Calculated properties

[r²SCAN+rVV10] TiRu2P3 in Pnma, #62, no spin: volume = 14.0 Å³/atom